DFT (LDA) gives perovskite-phase BaZrO₃ with 1 magnesium and 1 tungsten co-substituted for zirconium in every 8 formula units (lowest arrangement found, stress-free, space group C2/m, pseudocubic axes a ≤ b ≤ c) (remark: the same calculation in r2SCAN+rVV10 missed its lab check) a soft-mode wavenumber along a of 74 cm^-1, a soft phonon frequency for polarization along b of 74 cm^-1, a frequency of the soft mode polarized along c of 119 cm^-1, a soft-mode share of the a-axis lattice permittivity of 0.26, a soft-mode fraction of the ionic dielectric tensor component ε_ion,bb of 0.26 and a soft-mode fraction of the ionic dielectric constant along c of 0.27. r²SCAN molecular dynamics gives one impact of a neutral 25 eV Ar atom on bare TiN(100) slab (incident along the normal, on a line that passes 0.63 Å from N at the top and 1.49 Å from Ti 0.2 Å below the top, slab at 0 K, depths below the host's highest atom, negative above it) (remark: one trajectory, not a mean) a depth of the impinging particle after 1.2 fs of simulation time of -3.82 Å, a depth of the impinging particle after 7.1 fs of simulation time of -3.17 Å, a depth of the impinging particle after 13 fs of simulation time of -2.52 Å, a depth of the impinging particle after 19.1 fs of simulation time of -1.87 Å, a depth of the impinging particle after 26 fs of simulation time of -1.24 Å and a depth of the impinging particle after 32.6 fs of simulation time of -0.83 Å. DFT (r2SCAN) predicts that Si-site V at the Si core of the 90° Lomer dislocation in silicon carbide in F4̄3m, No. 216 (Burgers vector 1/2⟨110⟩, line along ⟨110⟩, glide plane (001), core structure: 5/7 ring, one defect per 12.3 Å of line) (remark: this method missed its lab check in Si; the crystal between the cell's cores is strongly sheared) has a binding energy to the dislocation (positive = attractive) for a mid-gap Fermi level, charge state 0 at the core and +1 in the bulk of 0.85 eV, a dislocation binding energy of the defect with charge +1, positive if attractive of 0.67 eV and a dislocation binding energy of the defect with charge 0, positive if attractive of 1.06 eV. optB88-vdW//rev-vdW-DF2 gives the N₂H₄* → 2 NH₂* step on Mo(110) bearing an adlayer of 1.8 CH₂CHCHCH₂/nm² (1.12 nm² cell) (remark: not checked against measurements; the layer has a lower arrangement that the search missed) an energy of reaction with all species adsorbed separately of -3.06 eV.